First-principles data

crystal & space group & system & method & remark & result \\
\hline
Co3Ga2Ge & Cmmm & - & HSE06 hybrid DFT & - & density of states within about 0.4 eV of the Fermi level 0.260 states/eV per atom; spin polarisation near the Fermi level -9.01 %; largest spin moment on one atom 1.016 μB \\
Fe3GeTe2 & P63/mmc & neutral Te interstitial, 36-atom cell, from the pure elements & SevenNet-l3i5 (machine-learned potential) & doubtful: it includes the strain energy of another functional's geometry & defect formation energy 1.94 eV \\
Zn6STe5 & #6 & neutral Zn_i defect, 24-atom supercell & mBJ & - & theoretical widest gap near the Fermi level 0.922 eV; theoretical gap between filled and empty levels 0.000 eV \\
Pd5Ba & #191 & La_Ba defect, 1 of 6 replaced & PET-OMat-S (machine-learned potential) & - & substitution energy -1.57 eV \\
Hg2Zn2MgSe2Te3 & #1 & - & PET-MAD-S 1.6+D3(BJ) (machine-learned potential) & - & volume 29.2 Å³/atom \\
Ca4O3F2 & C2/m & Cl substituting for O (6-fold site), 1 in 9 & DFT-LDA & - & theoretical widest gap near the Fermi level 3.273 eV; theoretical gap between filled and empty levels 0.000 eV \\
CoSe2(001) surface & #227 & 9.6 Å thick film & DFT (PBEsol) & - & surface energy 0.50 J/m2 \\
Cu3Au & #47 & neutral V_Au defect, 32-atom supercell & r2SCAN meta-GGA & - & density of states within about 0.4 eV of the Fermi level 0.288 states/eV per atom \\
epsilon-Ti2N(101) surface & #136 & 7.7 Å thick film & DFT (PBEsol) & - & density of states within about 0.2 eV of the Fermi level 1.118 states/eV per atom \\
chalcopyrite SnCdAs2 & - & Zr_Sn defect, 1 of 8 replaced & PET-OMAD-S (machine-learned potential) & - & substitution energy -0.54 eV \\
W12AlNb2 & #87 & - & HSE06 hybrid DFT & - & density of states within about 0.4 eV of the Fermi level 0.479 states/eV per atom; energy of mixing from AlW4 and NbW4 in the I4/m structure 32.68 meV/atom \\
NiCo2FeSe6 & #146 & - & r2SCAN meta-GGA & - & density of states within about 0.4 eV of the Fermi level 0.544 states/eV per atom \\
Ca2ScMoO6 & C2/m & N substituting for O (4-fold site), 16.7% N & optB88-vdW+U & - & net spin moment of the cell 0.000 μB; largest spin moment on one atom 0.000 μB \\
Cu2BSe3 & #36 & - & PET-OMAD-S (machine-learned potential) & without LO-TO splitting & top optical phonon 572 cm-1 \\
IrPt4Pd3 & I4/mmm & (100) surface, 3.9 Å film & DFT (PBEsol) & doubtful & density of states within about 0.2 eV of the Fermi level 1.646 states/eV per atom \\
ScSr2O3F & #129 & neutral V_Sr defect (5-fold site), 28 atoms per supercell, pure elements as reference & r2SCAN meta-GGA & - & defect formation energy 9.08 eV \\
Os2O2BrCl3 & #5 & - & r2SCAN+D3(BJ) & - & mean distance from Cl to its 2 nearest neighbours 2.401 Å; mean distance from Br to its 2 nearest neighbours 2.514 Å \\
Al8Fe4Hf & #139 & Mn_Fe defect, dopant: Mn, 25% & r2SCAN meta-GGA & - & lattice constant a 8.591 Å; lattice constant c 4.982 Å; mean distance from the doped site to its 10 nearest neighbours 2.544 Å; change in volume per atom 1.326 % \\
GaCuTe2 & - & (110)-oriented film, thickness ≈ 8 Å, Se substituted for the outermost Te & DFT (PBEsol) & - & mean distance to the nearest neighbour 2.461 Å; height between the outermost atoms 6.573 Å; distance from a replaced site to the nearest atom of the rest of the film 2.329 Å \\
Hg5Zn3Te8 & P1 & Bi substituting for Te (site 2 of 8), 1 in 16 & HSE06 hybrid DFT & - & theoretical gap between filled and empty levels 0.000 eV \\
PdAg2O2(110) surface & #12 & 11.3 Å thick film & mBEEF & - & ionization energy 5.66 eV \\
Fe2Pd6Cu & Fmmm & (100) surface, 5.8 Å film & HSE06 hybrid DFT & - & theoretical band gap 0.00 eV \\
PdAl2 & Fm-3m & Pt substituting for Al, 1 in 32 & optB86b-vdW & doubtful: it includes the strain energy of another functional's geometry & substitution energy 0.59 eV \\
Sc2Pd3Al & P-3m1 & neutral Sc-on-Pd antisite (next to 3 Al, 6 Pd and 5 Sc), 48-atom cell, from the pure elements & MACE-MPA-0 (machine-learned potential) & - & defect formation energy 1.84 eV \\